[r2SCAN+rVV10] Mg3CdTe4 in P-43m, Te-site H, alloy with ordered site occupancies: distance from the H atom to its nearest neighbour, Mg (charge -1) = 1.81 Å, displacement of the H atom from the lattice site (charge -1) = 1.58 Å